Simulation summary

| formula | system | method | remark | Franck–Condon shift d_FC in charge state +1, from the geometry of charge state 0 [eV] | mean number of phonons emitted (Huang–Rhys factor) on relaxing in charge state +1 from the charge 0 geometry | effective phonon energy ħΩ in charge state +1, along the +1/0 configuration coordinate [meV] | effective phonon energy ħΩ in charge state 0, along the +1/0 configuration coordinate [meV] | PL band width W(0 K) for hole capture by the 0 state [eV] |
|---|---|---|---|---|---|---|---|---|
| Si | Ge interstitial defect (Ge_i), net spin 1 μB at charge +1 and 0 μB at charge 0, in a metastable form at charge 0 | HSE06 | one charge is never the lowest (negative U); such values missed their lab check | 0.36 | 31 | 11 | 9 | 0.15 |